According to AM05, rhombohedral SrMnF$_{6}$ (R-3m) has a calculated energy band gap of 2.03 eV.
According to r2SCAN-L, a monoclinic Au$_{3}$GaSn(010) slab (P2$_{1}$/m) (8.4 Å slab) has a calculated energy band gap of 0.00 eV.
According to DFT (PBEsol), a monoclinic ordered Ba$_{0.75}$Sr$_{0.25}$(100) slab (C2/m) (15.3 Å slab) has a calculated energy band gap of 0.00 eV.
At the HSE06 hybrid DFT level, monoclinic Hg$_{2}$MgZn$_{3}$SSe$_{5}$ (Cm) shows a calculated energy band gap of 1.58 eV.